| Compound | Space group | System | Method | Result |
|---|---|---|---|---|
| NbAl2W12 | I4/m | - | PBEsol+DMFT | largest local d moment surviving at long times in the paramagnet 0.098 μB; maximum equal-time d-shell moment 1.692 μB; quasi-particle mass in units of the bare band mass 1.005 |
| Mo3 Nb1 S4 Se4 | No. 187 | Sb-on-Mo substitution (Sb_Mo) (next to 3 S and 3 Se), dopant: Sb, 16.7% | rVV10 | density of states within about 0.4 eV of the Fermi energy 0.296 states/eV per atom |
| As1 Lu1 Pt1 | No. 194 | Ni-on-Pt substitution (Ni_Pt), substituted fraction x = 1/12 | DFT-r2SCAN | ΔE_sub 0.55 eV |
| Al1 Pt1 Y4 Zn2 | No. 166 | - | DFT-PBEsol | density of states within about 0.2 eV of the Fermi energy 0.525 states/eV per atom; G_Hill 37.76 GPa; Young's modulus (Voigt–Reuss–Hill average) 97.65 GPa; elastic stiffness c11 131.1 GPa; elastic stiffness c12 58.36 GPa; elastic stiffness c13 44.04 GPa |